According to ωB97M-V/SMD//B3LYP-D4 with no outer waters, [Ba(C2H4O7P2)(H2O)4]2- (solvent: water) (distorted capped trigonal prismatic, singlet, ligand bound by 3 phosphoryl O, protonated at alcohol O; ligand, in any protonation state: 1-hydroxyethane-1,1-diphosphonate) has an intrinsic atomic orbital charge on Ba of 1.83 e, an intrinsic atomic orbital charge on the 1-hydroxyethane-1,1-diphosphonate ligand of -3.75 e, a mean intrinsic atomic orbital charge per water ligand of -0.02 e and an intrinsic atomic orbital charge on the most positive H of 0.425 e.